Computed values

Compound, Space group, Method, Remark, Result
YbGeI4, C2/m, r²SCAN+rVV10, -, formation energy -1.0 eV per atom
BaAtF, No. 129, r²SCAN+rVV10, -, distance to the next valence band 0.00 eV
AcPr2K3S6, No. 12, HSE06, 4f levels left out, computed band gap 3.3 eV
ThCu2K2S4, No. 12, r²SCAN, -, "electrons per atom (filled shells, K 3p) 6.0; band centre from the valence band top (filled shells, K 3p) -14.41 eV; electrons per atom (filled shells, Cu 3d) 9.7; band centre from the valence band top (filled shells, Cu 3d) -1.94 eV; electrons per atom (filled shells, Th 6d) 2.4; electrons per atom (filled shells, Th 5f) 0.7"
Pd7Ag, Fm-3m, r²SCAN, -, absorption of a small sphere in water (400 to 700 nm) 17 μm²/μm³; absorption of a small sphere in water (700 to 1350 nm) 3.3 μm²/μm³
Pd2Ca2Ge3, No. 63, r²SCAN, -, field gradient Vzz (Pd) -3.55 ×10²¹ V/m²; field gradient's asymmetry (Pd) 0.79; quadrupole coupling size (Pd) 56.7 MHz; highest NQR line (Pd) 15.5 MHz
CaRuF5, C2/c, r²SCAN, -, hole mass (along c) 2.3 m_e
Au6AgCuBa2, No. 12, r²SCAN, -, volume 24 Å³ per atom
Pd2Ca2Si, No. 43, r²SCAN, -, elastic constant (C44) 21.5 GPa; elastic constant (C55) 35.1 GPa; elastic constant (C66) 37.2 GPa
TaVSi, P-62m, r²SCAN, -, plasma frequency 1.73 eV; rms Fermi velocity 2.63 ×10⁵ m/s; resistivity times mean free path 47.1 ×10⁻¹⁶ Ω m²; lowest plasma frequency 1.57 eV; highest plasma frequency 2.01 eV; resistivity times mean free path along best axis 37.5 ×10⁻¹⁶ Ω m²
PtIr2Ni, No. 25, r²SCAN, -, net magnetic moment 0.2 μB per atom
V2CuSe2S2, No. 216, r²SCAN, "metallic, and in good metals electrons carry most of the heat", bulk over shear modulus 2.40; longitudinal sound speed 5.31 km/s; transverse sound speed 2.75 km/s; mean sound speed 3.08 km/s; Debye temperature 347 K; minimum lattice thermal conductivity 0.86 W/(m K)
AuCuSi2, No. 10, r²SCAN, -, interband ε2 (0.5 eV) 8.5; interband ε2 (0.75 eV) 12; interband ε2 (1 eV) 17; interband ε2 (1.25 eV) 21; interband ε2 (1.5 eV) 18; interband ε2 (2 eV) 15
CaNi2In2, C2/m, r²SCAN, -, field gradient Vzz (Ca) -3.83 ×10²¹ V/m²; field gradient's asymmetry (Ca) 0.73; quadrupole coupling size (Ca) 3.78 MHz; highest NQR line (Ca) 0.765 MHz; field gradient Vzz (Ni) 1.40 ×10²¹ V/m²; field gradient's asymmetry (Ni) 0.24
RhLaGe, No. 14, r²SCAN, -, mean Bader basin volume (La) 22.6 Å³; mean Bader basin volume (Rh) 22.9 Å³; mean Bader basin volume (Ge) 20.6 Å³
MoTaRbO6, No. 74, r²SCAN shifted to the HSE06 gap, -, refractive index at 589 nm (along a) 2.40; refractive index at 589 nm (along b) 2.34; refractive index at 589 nm (along c) 2.37